Calculated properties

compound; system; method; remark; result
amorphous multicomponent oxide with In, Ga and Zn cations in a mole ratio of 2:1:3; "O atom (of a hydroxyl; neighbours In at 2.16 Å (which has 6 O), In at 2.20 Å (6 O), In at 2.36 Å (6 O); H at 0.975 Å; 0.98 Å from the defect) at interstitial H (charge +1; as a hydroxyl; nearest metals In at 2.5 Å, Zn at 2.6 Å, In at 2.6 Å, Zn at 2.7 Å and Zn at 2.8 Å), 1 eV broadening, energy scale calibrated to ZnO's measured peak"; r2SCAN with a full core hole; "not checked against measurements; a learned potential made the glass"; "O K-edge absorption cross section at the 1st of 3 peaks 1.22 Mb; cross section at the 2nd of 3 maxima in the O K-edge NEXAFS 0.89 Mb; oxygen K-edge X-ray absorption cross section at peak 3 of 3 0.87 Mb"
amorphous Ga-Zn-O with Ga:Zn = 1:1; O atom (neighbours Ga at 1.83 Å (which has 5 O), Ga at 1.90 Å (5 O), Zn at 2.18 Å (6 O)), defect-free, quenched sample 4, 1 eV broadening, energy scale calibrated to ZnO's measured peak; r2SCAN with half a core hole; "not checked against measurements; a learned potential made the glass"; "O K-edge absorption cross section at the 1st of 2 peaks 1.26 Mb; cross section at the 2nd of 2 maxima in the O K-edge NEXAFS 0.75 Mb"
underdense amorphous InGaZnO4 of density 5.53 g/cm³; "O atom (of a hydroxyl; neighbours In at 2.13 Å (which has 6 O), In at 2.13 Å (5 O); H at 0.972 Å; 0.97 Å from the defect) at interstitial H (charge +1; as a hydroxyl; nearest metals In at 2.6 Å, In at 2.7 Å, Zn at 2.8 Å, Zn at 3.0 Å and In at 3.1 Å), 1 eV broadening, energy scale calibrated to ZnO's measured peak"; r2SCAN with a full core hole; "not checked against measurements; a learned potential made the glass"; "O K-edge absorption cross section at the 1st of 2 peaks 1.69 Mb; cross section at the 2nd of 2 maxima in the O K-edge NEXAFS 0.88 Mb"
amorphous In-Ga-Zn oxide (In:Ga:Zn = 2:3:1); O atom (neighbours Zn at 1.97 Å (which has 4 O), Zn at 2.05 Å (6 O), In at 2.08 Å (6 O), In at 2.09 Å (5 O)), defect-free, quenched sample 1, 1 eV broadening, energy scale calibrated to ZnO's measured peak; LAK with a full core hole on r2SCAN geometries; "not checked against measurements; a learned potential made the glass"; "O K-edge absorption cross section at the 1st of 3 peaks 1.05 Mb; cross section at the 2nd of 3 maxima in the O K-edge NEXAFS 0.87 Mb; oxygen K-edge X-ray absorption cross section at peak 3 of 3 0.34 Mb"